Task: estimate the PBEsol result for TaTi2C2N [#164] (remark: without LO-TO splitting).
Answer: highest Γ-point phonon frequency 671 cm⁻¹